{"compound": "YHI2", "space_group": "R3m, rhombohedral", "method": "r2SCAN + SOC", "valence spin splitting [meV]": 0.00, "conduction spin splitting [meV]": 20}